Calculated properties

compound, symmetry, case, theory, remark, result
isolated neutral P–Tc atom pair, -, lowest electronic state identified, scalar-relativistic r2SCAN, -, highest occupied orbital energy (1.1 Å apart) -4.02 eV; highest occupied orbital energy (1.2 Å apart) -3.20 eV; highest occupied orbital energy (1.3 Å apart) -3.90 eV; highest occupied orbital energy (1.4 Å apart) -3.88 eV; highest occupied orbital energy (1.5 Å apart) -3.72 eV; highest occupied orbital energy (1.6 Å apart) -3.70 eV
S substituting for Ni at the Σ3 (112)[1-10] symmetric tilt grain boundary in CsCl-type NiAl, -, areal solute density 4.98 atoms/nm², LAK + Landauer transport, the same calculation in r2SCAN missed its lab check on pure metals' clean boundaries; may not be converged, specific resistance added to the clean boundary's 1.58 fΩ m²; specific resistance 1.89 fΩ m²; mean electron reflection probability 66.4 %; Landauer conductance per area 0.3510 ×10¹⁵ S/m²
substitutional N on the O site in amorphous In-Ga-O (In:Ga = 1:1), -, "in place of an O atom that had three In nearest neighbors at 2.05, 2.06 and 2.09 Å", DFT (r2SCAN), "a learned potential made the glass; not checked against measurements, and a related check on crystals missed; the RPA puts such levels lower in energy; one site in one model", transition level below conduction band (+1/-1) 0.16 eV
amorphous Si3N4 with 4.3 NH2 and 4.3 NH per 100 Å² of surface, -, "reaction WF6 → WF5* + F* (opening one of the surface's Si-N bonds), simulation cell cross-section 1.16 nm²", HSE06-D3(BJ)//r2SCAN+rVV10, r2SCAN+rVV10 missed its lab check on barriers; a higher saddle may lie on the way; an unconfirmed saddle; its edge-sharing tetrahedra may be unusually reactive; one patch of a glass that a learned potential made; the adsorbed molecule has a nearly broken bond; the slab has a lower form, activation barrier (from the adsorbed state) 0.77 eV
gaseous MoCp2Me2⁻, -, "doublet, anion of: bis(cyclopentadienyl)dimethylmolybdenum", ωB97M-V//ωB97X-D3(BJ), -, electronic energy of the quartet relative to the doublet 0.20 eV
clean Ru(0001), -, "Si atom (in BrSi; bonded to Br, and to 3 Ru of the surface) of reacted SiBr4 (split into BrSi (on Ru) and 3 × Br (on Ru)), at a coverage of 0.99/nm²", r2SCAN ΔSCF on r2SCAN+rVV10 geometries, not checked against measurements; other products may be lower, "core-level Si 2p3/2 binding-energy shift (relative to Si bonded to 4 Br in gaseous SiBr4, after adding the adsorbate-free surface's work function) -5.36 eV; initial-state part of the Si 2p3/2 shift (relative to Si bonded to 4 Br in gaseous SiBr4, after adding the adsorbate-free surface's work function) -2.30 eV; final-state (screening) part of the Si 2p3/2 shift (relative to Si bonded to 4 Br in gaseous SiBr4, after adding the adsorbate-free surface's work function) -3.06 eV"
diamond cubic Si, Fd-3m, "Sb on Si's site next to interstitial Si, charge 0, spin 1/2, about Cs symmetry, nucleus: Si with 4 Si at 2.33 to 2.40 Å, 3.21 Å from the atom with the most spin, mean of 2 alike", hybrid DFT (HSE06), -, net spin on the atom (in its Voronoi cell) 0.020 electrons; net s spin on the atom (in its PAW sphere) 0.003 electrons; net p spin on the atom (in its PAW sphere) 0.001 electrons; net d spin on the atom (in its PAW sphere) 0.003 electrons
reaction MoCp(CO)2(NO)* → MoCp(CO)2* + NO* on Mo(110) precovered with 1.7 (Cp) per nm², -, cell cross-section 1.75 nm^2, RPBE//rev-vdW-DF2, "the barrier may be too high, as the path starts above the reactants' lowest state; the clean surface's value is doubtful", "energy of the transition state less that on the clean surface, both relative to the gas 0.39 eV"
reaction ReOCl2(g) → ReCl2(g) + O(g), -, -, r2SCAN-D4//ωB97X-D3(BJ), not checked against measurements, bond dissociation energy at 0 K 6.78 eV
the gas-phase dissociative ionization e⁻ + CHF2CF2CH2F → CHF2CF2 + CH2F⁺ + 2 e⁻, -, "parent molecule: 1,1,2,2,3-pentafluoropropane", B2GP-PLYP-D3(BJ)//ωB97X-D3(BJ), this method's mean absolute error is over its lab check's limit, thermochemical threshold energy at 0 K 12.95 eV
the gas-phase dissociation YI3⁺ → YI2 + I⁺, -, -, ωB97M-V//ωB97X-D3(BJ), "not checked against measurements; includes a large, rough spin-orbit shift", dissociation energy at 0 K 5.10 eV
c-boron nitride, -, Ta incorporated on the B sublattice, DFT (r2SCAN), -, "distance from the Ta atom to its nearest neighbour, N (charge +2) 1.85 Å; displacement of the Ta atom from the lattice site (charge +2) 0.03 Å; distance from the Ta atom to its nearest neighbour, N (charge +1) 1.86 Å; displacement of the Ta atom from the lattice site (charge +1) 0.03 Å; distance from the Ta atom to its nearest neighbour, N (charge 0) 1.90 Å; displacement of the Ta atom from the lattice site (charge 0) 0.03 Å"
cubic ruthenium aluminide (RuAl), "Pm-3m, cubic", "unsupported (110) film with a thickness of 1.05 nm, made, 5 atomic planes, ordered array of 7.9 N adatoms per nm² on the upper surface", DFT (r2SCAN), "magnetic here, unlike the bulk, perhaps spuriously", relaxed interlayer spacing (layers 1 and 2 from the top) 2.163 Å; relaxed interlayer spacing (layers 2 and 3 from the top) 2.099 Å; relaxed interlayer spacing (layers 3 and 4 from the top) 2.105 Å
gas-phase ion-pair formation e⁻ + AlMe2(SiCl3) → AlMe(SiCl3)⁺ + CH3⁻ + e⁻, -, -, ωB97M-V//ωB97X-D3(BJ), not checked against measurements, thermochemical threshold energy at 0 K 10.04 eV
amorphous InGaZnO4 (a-InGaZnO4), -, "O atom (bonded to 3 In and 1 Ga; 2.99 Å from the defect) at interstitial H (charge -1; as H on metal; nearest metals Zn at 1.6 Å, Zn at 1.8 Å, Ga at 2.6 Å, Zn at 2.7 Å and In at 3.2 Å)", DFT (r2SCAN), "not checked against measurements; a learned potential made the glass; usually not the lowest form at this charge; without the cell's charged background, about 0.2 eV higher per unit of positive charge; with the core hole its sign may differ", initial-state O 1s binding-energy shift (relative to its element's mean in the defect-free film) 0.16 eV; initial-state O 1s binding-energy shift (relative to the same atom without the defect) 0.04 eV
"SiF2I(ads) → SiFI(ads) + F(ads) on Si-terminated RhSi(011) (MnP type, axes b < a < c)", -, -, harmonic transition-state theory on rev-vdW-DF2, this method missed its lab check on barriers, "log10 of the forward rate constant in s⁻¹ (200 °C) 10.0; log10 of the forward rate constant in s⁻¹ (300 °C) 10.4; log10 of the forward rate constant in s⁻¹ (400 °C) 10.7; log10 of the backward rate constant in s⁻¹ (300 °C, per site at unit coverages) 7.0"